1. hydroxylated α-Al$_2$O$_3$(0001) surface with 15.3 bridging OH groups per nm², Al atom (bonded to C, and to 2 O of the surface) of intact adsorbed AlMe, θ = 0.73 nm⁻²: r2SCAN on r2SCAN+rVV10 geometries (remark: at best metastable, as a reacted form is lower; a bond of the surface opens) Q$_{Bader}$ of Al (ground state) 1.10 e, Q$_{Bader}$ of Al (final state, incl. core-hole charge) 1.39 e, number of electrons gained by the adsorbate on core-hole formation from Bader analysis, which overestimates the charge transfer 0.45